crystal  space group  functional  computed energy band gap [eV]
SnGeSiN₄  Cm, No. 8  rev-vdW-DF2  1.19